Simulation summary

We ran optB88-vdW//rev-vdW-DF2 on Al(C2H5)(ads) → Al(ads) + C2H5(ads) on CoAl(110) with mixed Al/Co termination (remark: the same calculation in rev-vdW-DF2 missed its lab check) and found that its activation barrier relative to the adsorbed reactant is 1.35 eV.
We ran optB88-vdW//rev-vdW-DF2 on the reaction RhCl(PF3)* → RhCl* + PF3* on Rh(111) precovered with 4.0 CO per nm² (1.01 nm² cell) (remark: the same calculation in rev-vdW-DF2 missed its lab check on clean surfaces' barriers) and found that its activation barrier relative to the adsorbed reactant is 0.55 eV, its transition-state energy relative to the separately adsorbed products is 0.59 eV and its E_TS(covered) − E_TS(clean), both relative to the gas phase is 0.19 eV.
When SiHF(ads) → SiF(ads) + H(ads) on CoSi(100) with mixed Co/Si termination is calculated with r²SCAN+rVV10//rev-vdW-DF2 (remark: the same calculation in rev-vdW-DF2 missed its lab check; the slab's lower magnetic state isn't used), the activation barrier relative to the adsorbed reactant is 0.29 eV.
We ran optB88-vdW//rev-vdW-DF2 on the elementary step *SiBr → *Br + *Si on Mo(321) (remark: the same calculation in rev-vdW-DF2 missed its lab check; the saddle is mainly another motion than the bond's breaking) and found that its activation barrier relative to the adsorbed reactant is 0.20 eV.